Simulation summary

- FrNbF6 (space group R-3, rhombohedral), (11-20) face, 8.1 Å thin film: HSEsol ionization potential (IP) 11.16 eV
- InGa6P5As2 (space group R3m, rhombohedral), neutral vacant Ga site (Va_{Ga}) (site 1 of 6), periodic cell with 42 atoms: PBEsol+D3 (remark: doubtful: the moment doesn't fit the electron count, so bands are partly filled on this k-mesh) total spin moment per cell 1.375 μB, maximum spin magnetic moment on a single atom 0.351 μB
- RbBeCl3 (space group Cmc21, orthorhombic), (010) face, 13.7 Å thin film: r2SCAN ionization potential (IP) 7.17 eV
- Ba2Cu2O3 (space group C2/m): HSE06 formation energy per atom -1.75 eV atom⁻¹
- TiAl3, (111) film, about 11 Å thick, with Ir for the outermost Al: HSE06 electron work function 4.29 eV
- InNiSb (space group F-43m, cubic), (110) face, 8.7 Å thin film: LDA surface energy per unit area 0.92 J/m^2
- PtNi8 (space group I4/mmm, tetragonal), (100) face, 15.0 Å thin film: HSEsol calculated band gap 0.00 eV
- CoCu (space group R-3m), (11-20) surface, 6.2 Å film: PET-OMat-S (machine-learned potential) surface energy per unit area 2.09 J/m^2
- WAlO4 (space group C2/m, monoclinic), Bi replacing W (Bi_{W}), site fraction 1/8: HSE06 (remark: doubtful: it includes the strain energy of another functional's geometry) energy of substitution 5.97 eV
- Hf8C2N3 (space group C2/m, monoclinic), neutral vacant C site (Va_{C}), relative to the pure elements, supercell of 26 atoms: HSE06 (remark: doubtful: it includes the strain energy of another functional's geometry) defect formation energy 1.72 eV
- Y5PtZn4 (space group P4/mmm, tetragonal): PBEsol single-crystal elastic constant C33 101.6 GPa, single-crystal elastic constant C44 46.04 GPa, ν_VRH 0.286, isotropic aggregate V_P 4.228 km/s, polycrystalline transverse sound velocity 2.314 km/s, Debye temperature from elastic constants 276.1 K
- Ni4Al, (001) film, about 7 Å thick: HSE06 (remark: doubtful: a missing or small moment may come from starting with too little spin, or none) electron work function 4.58 eV